{"compound": "diffusion of the As interstitial or interstitialcy along the Σ19 (331)[1-10] symmetric tilt grain boundary in diamond-cubic Si", "system": "charge 0", "method": "HSE06 hybrid DFT", "remark": "not checked against measurements", "segregation energy from the same defect in bulk Si (negative if bound) [eV]": -1.98}